DFT results

Task: estimate the r2SCAN+rVV10 result for MgIn4ON4 in Cmc21.
Answer: formation energy from the elements -0.64 eV/atom

Task: estimate the r2SCAN+U+rVV10 result for the (110) surface of Cu2HgO4 in I41/a (remark: may be polar).
Answer: surface formation energy 1.47 J/m^2

Q: What does RPBE give for the (001) surface of Ti3Ta13Hg4 in Pmm2?
A: The E_ad of H using RPBE is 0.13 eV.

Task: estimate the r²SCAN result for the (0 0 1) surface plane of orthorhombic IrSiP in Pmn21, no. 31 (remark: may be polar).
Answer: surface formation energy 1.94 J/m^2

Task: estimate the r²SCAN result for orthorhombic copper palladium oxide Cu6PdO8 in Immm, no. 71.
Answer: magnetic moment 0.00 μB per atom

Task: estimate the r²SCAN result for the (1 1 1) surface plane of cubic hafnium oxide in Pa-3, no. 205.
Answer: surface formation energy 1.07 J/m^2

Task: estimate the r²SCAN result for trigonal Rb3Ti8O8N4 in P-3m1, no. 164.
Answer: G 40 GPa and modulus of elasticity 109 GPa

Q: What does r²SCAN give for Ba4Mo3S7 in Fm-3m?
A: The formation energy from the elements is -1.63 eV/atom.